Calculated properties

HSE06 run on O vacancy with added 2 H near the interface of SiO2 on the polar faces of 4H-SiC, 5.0 Å into the amorphous SiO2 from interface 1, the Si face, (0001), of 4H-SiC against SiO2 (remark: one site in one model; not checked against measurements) finished: passivation reaction energy (negative if exothermic) exchanging atoms with H2 molecules (Fermi level at mid-gap of 4H-SiC) = -1.47 eV